Calculated properties

| Crystal | Symmetry | System | Method | Activation energy for lithium migration by the vacancy mechanism along the most favourable path, from a machine-learned interatomic potential [eV] |
|---|---|---|---|---|
| Li2ZnGeSe4 | Pc | ion: Li, by: vacancy, directions: 1 | a learned potential (on structures that it relaxed and DFT didn't) | 0.47 |
| Li2YScO4 | P2/c | ion: Li, by: vacancy, directions: 1 | a learned potential (on structures that it relaxed and DFT didn't) | 0.62 |
| Li3Mn2(PO4)3 | P2_1/c | ion: Li, by: vacancy, directions: 1 | a learned potential (on structures that it relaxed and DFT didn't) | 0.26 |